Simulation summary

When strontium titanium oxide (SrTiO3) (R3m, no. 160) is calculated with GW (G₀W₀@PBE), the calculated direct band gap is 3.933 eV. Experiment gives SrTiO3 (cubic perovskite) a smallest direct gap of 3.75 eV (298 K, Gamma-Gamma).